Computed values

Crystal; Symmetry; Case; Method; Remark; Result
SiH3SiHSiH3 adsorbate on the Ni/Si-terminated NiSi(111) surface carrying 1.9 C2H5C5H4 per nm²; -; 1.54 nm² cell; RPBE//rev-vdW-DF2; the same calculation in rev-vdW-DF2 missed its lab check on clean surfaces; energy of formation from SiH4(g) and H2(g) -0.14 eV
Os2Al3; #139; freestanding 0.47-nm-diameter nanowire oriented along the [100] direction, 4 atoms per repeat, as Al2Os2; RPBE on rescaled r2SCAN geometries; "not checked against measurements; the relaxation wasn't fully converged"; "energy ΔE above the bulk crystal at T = 0 K with Os metal as the reservoir for atoms in excess of stoichiometry 1.937 eV per atom; E_excess/A_nominal at 0 K (surplus atoms vs. metallic Os) 2.62 J/m^2"